Simulation summary

Ti3Ge [Cmcm] by r2SCAN meta-GGA => shear modulus G 58 GPa, Young's modulus 151 GPa
LaAg2Ti2NbO9 [Fmmm] by r2SCANh => calculated band-gap energy 2.7 eV
KZnGa3P4 [P3m1] by r2SCAN meta-GGA => B_0 61 GPa
Li2Zr2Rh2TlSb [I-42d] by r2SCAN+rVV10 => B_0 135 GPa
Sc12Ti5N18 [P-1] by r2SCAN meta-GGA => lowest plasma frequency ω_p along any direction 2.56 eV, maximum directional plasma frequency ω_p,max 3.12 eV, a-axis plasma energy ħω_p 3.06 eV, b-axis plasma energy ħω_p 2.63 eV, unscreened plasma frequency along c 2.78 eV, √⟨v_F²⟩ 5.08 10⁵ m/s
LiCa3Al6O12 [P63mc] by r2SCAN meta-GGA => shear modulus G 25 GPa, Young's modulus 65 GPa
CuZn2Au3Si2Te8 [P2] by AMSET without the carriers' screening of phonons (r2SCAN's bands fitted to HSE06's, with spin-orbit coupling) => hole mobility at 600 K (AMSET) 3 cm²/(V s), (S²σ)_max for hole doping (AMSET, T = 600 K) 2.8 μW/(cm K²), p-type Seebeck coefficient S (10¹⁹ cm⁻³, 600 K, AMSET) 489 μV K⁻¹, maximum p-type thermoelectric figure of merit at 600 K (assumed κ_L) 0.16, AMSET-calculated p-type mobility at 600 K along the axis with the second-highest mobility 3 cm²/(V s), polar optical phonon scattering rate of holes in the pure crystal at 600 K 156.9 per ps
Tm11S14 [P-1] by r2SCAN meta-GGA => formation enthalpy -2.4 eV/atom
ZnS (zinc sulfide) [P63mc] by a photodiode's simulation (drift-diffusion, with HSE06's gap and AMSET on r2SCAN's bands) => quantum efficiency η at λ = 405 nm 0.00 %
Bi2O3 [Iba2] by r2SCAN+rVV10 => theoretical density 9.11 g/cm3, energy relative to competing phases 19 meV/atom, cohesive energy per atom 4.05 eV/atom; vs experiment: Bi2O3 (P21/c): density 9.33 g/cm³ (296.45 K), cohesive energy 3.61 eV per atom (heats of formation)
CaP3NOF18 [P1] by BSE on r2SCAN => O K-edge linear dichroism 15.63 Mb, E_CBM − E_peak for the first O K-edge XANES peak (BSE) 8.4 eV
ZnBe15O16 [P3m1] by HSE06 hybrid DFT => calculated band-gap energy 3.7 eV
Ni3Sb [I4/mmm] by r2SCAN meta-GGA => direction-averaged CLTE at room temperature (full QHA with r2SCAN) 14.6 ppm/°C, degree of cancellation of the positive thermal expansivity contribution by negative-γ phonon modes at room temperature (r2SCAN meta-GGA) 0.00 %, tensile modulus × squared mean CLTE (300 K, r2SCAN) 37.3 J/(m³ K²)
AlVWO6 [Cmmm] by r2SCAN+U => B_0 231 GPa
K3AgO [Pm-3m] by r2SCAN meta-GGA => theoretical density 2.70 g/cm3, energy relative to competing phases 60 meV/atom, cohesive energy per atom 2.29 eV/atom
La2O2(O2) [P-1] by r2SCAN+rVV10 => wavenumber of the softest optical phonon 87 cm⁻¹, highest Γ-point phonon frequency including LO–TO splitting 932 cm⁻¹, summed width of the hyperbolic frequency windows 209 cm⁻¹, ω_min of the polar optical modes 87 cm⁻¹